DFT results

PBE+D3 run on Li2O (Fm-3m) finished: hole conductivity effective mass (directional harmonic mean) = 1.352 m0
rev-vdW-DF2 run on WMoSeTe2S (P3m1), +1% biaxial strain in the (0001) plane finished: hole conductivity effective mass (directional harmonic mean) = 0.997 m0, elastic strain energy = 2.493 meV per atom, average in-plane stress (tensile positive) = 1.875 GPa